Computed values

ZrCuNi₃Ga in #160 by PET-OMat-S (machine-learned potential) (remark: doubtful: the cell and its end members may not have kept one structure) → energy of mixing ΔE_mix (reference states: ZrNi₄Ga and ZrCu₄Ga, both in space group F4̄3m) -11.81 meV atom⁻¹
ZrCu₂Ni₂Ga in #44 by WC (remark: doubtful: it includes the strain energy of another functional's geometry) → energy of mixing ΔE_mix (reference states: ZrNi₄Ga and ZrCu₄Ga, both in space group F4̄3m) -19.78 meV atom⁻¹